Compound & System & Method & Remark & Kinetic energy of the retained atoms at the end of the 661 fs run [eV] & ΔE_pot(t_end = 661 fs) [eV] & Energy transferred to the surrounding solid, modelled by damping, over the full 661 fs trajectory [eV] \\
\hline
(100)-oriented silicon with 10.2 × 10¹⁴ chlorine atoms/cm² added to its bare p(2×2) asymmetric-dimer surface & one impact of a neutral 25 eV Xe atom, incident along the surface normal, on a trajectory passing 1.55 Å from the Cl atom 0.7 Å below the top and 1.81 Å from the Cl atom 1.9 Å below the top, substrate at 0 K & r2SCAN molecular dynamics & one trajectory, not a mean & 4.04 & 7.94 & 9.04 \\